HISS predicts that oxygen vacancy with incorporated nitrogen near the interface between amorphous SiO₂ and the amorphous InGaZnO₄ beneath it (at a depth of 1.3 Å in amorphous InGaZnO₄ from interface 1) (remark: one site in one model; the passivant doesn't stay bonded at the defect; includes a wider rearrangement of the stack; an unsure charge correction; the same calculation in HSE06 missed its lab check) has a (+5/0) charge transition level above the VBM of amorphous InGaZnO₄ of 2.43 eV and a (+4/0) charge transition level above the VBM of amorphous InGaZnO₄ of 2.43 eV. HSE predicts that magnesium substituting for gallium near the interface of amorphous Al₂O₃ on amorphous InGaZnO₄ (within a-InGaZnO₄, 0.2 Å beyond interface 2, first shell of 5 O) (remark: one site in one model; the glass itself may hold the carrier; involves a charge at which the stack's own anions bond to each other; this method missed its lab check) has a (+1/-1) charge transition level above the VBM of amorphous InGaZnO₄ of 1.74 eV, a (+1/-1) charge transition level below the CBM of amorphous InGaZnO₄ of 0.88 eV, a (+1/-1) charge transition level above the VBM of amorphous Al₂O₃ of 1.61 eV and a (+1/-1) charge transition level below the CBM of amorphous Al₂O₃ of 3.82 eV.